First-principles data

r2SCAN+U gives cubic K₂MnF₆ a mean Bader charge (K) of 0.91 e, a mean Bader charge (Mn) of 2.24 e and a mean Bader charge (F) of -0.68 e. DFT (r2SCAN) gives AgMgRhF₆ (silver magnesium rhodium fluoride) (P3̄1c) a field gradient Vzz (Ag) of -2.78 ×10²¹ V/m², a field gradient's asymmetry (Ag) of 0.00, a field gradient Vzz (Mg) of 0.61 ×10²¹ V/m², a field gradient's asymmetry (Mg) of 0.00, a quadrupole coupling size (Mg) of 2.96 MHz and a highest NQR line (Mg) of 0.888 MHz. r2SCAN+rVV10 predicts that BaSr₂Ge₃S₉ (P1̄) has an elastic constant (C45) of 1.6 GPa, an elastic constant (C46) of -0.1 GPa and an elastic constant (C56) of 1.7 GPa. hybrid DFT (HSE06) predicts that Nd5As4O12Cl3 (P2/c) (remark: 4f levels left out) has a computed least direct gap of 5.07 eV. DFT (r2SCAN) gives LiZnF3 (R3c) a mean Bader basin volume (Li) of 2.9 Å³, a mean Bader basin volume (Zn) of 8.6 Å³ and a mean Bader basin volume (F) of 13.2 Å³. r2SCAN+rVV10 gives K₂CeErSe₄ (potassium cerium erbium selenide) (P2/m) a distance to the next valence band of its spin of 1.49 eV and a distance to the valence top of the other spin of 1.50 eV. DFT (r2SCAN) gives the 155Gd Mössbauer spectrum of GdIrSi (gadolinium iridium silicide) (Pnma) an isomer shift against a source in SmPd3 (Gd) of 0.35 mm/s, a quadrupole coupling (Gd) of 3.01 mm/s, a field gradient Vzz (Gd) of 6.85 ×10²¹ V/m² and a field gradient's asymmetry (Gd) of 0.90. DFT (r2SCAN) predicts that AgP₂O₆ (Cmcm) has an elastic constant (C11) of 178 GPa, an elastic constant (C12) of 90.0 GPa, an elastic constant (C13) of 17.4 GPa, an elastic constant (C22) of 128 GPa, an elastic constant (C23) of 35.8 GPa and an elastic constant (C33) of 206 GPa.